DFT results

According to r²SCAN+rVV10, BaGaSb (P3m1) (calculated at 300 K) has a lattice thermal conductivity (a) of 6.3 W/(m K), a lattice thermal conductivity (b) of 6.3 W/(m K) and a lattice thermal conductivity (c) of 5.4 W/(m K).

According to r²SCAN+U, CoPtF6 (P-31c) (calculated at 600 K) has a lattice thermal conductivity of 3.1 W/(m K), an isotopically pure lattice thermal conductivity of 3.1 W/(m K), a lattice thermal conductivity in 100 nm grains of 2.6 W/(m K), a lattice thermal diffusivity of 0.95 mm²/s, an isochoric heat capacity of 3.26 MJ/(m³ K) and a heat capacity weighted anharmonic linewidth percent of frequency of 5.4.

At the r2SCAN level, Ba3Sc2H2O5 (I4/mmm) (calculated at 300 K) shows a lattice thermal conductivity (a) of 8.0 W/(m K), a lattice thermal conductivity (b) of 8.0 W/(m K) and a lattice thermal conductivity (c) of 3.0 W/(m K).

According to r2SCAN, Ca3Lu4O9 (R3) (at 300 K) has a lattice thermal conductivity of 3.5 W/(m K), an isotopically pure lattice thermal conductivity of 3.5 W/(m K), a lattice thermal conductivity in 100 nm grains of 2.3 W/(m K), a lattice thermal diffusivity of 1.4 mm²/s, an isochoric heat capacity of 2.39 MJ/(m³ K) and a heat capacity weighted anharmonic linewidth percent of frequency of 3.2.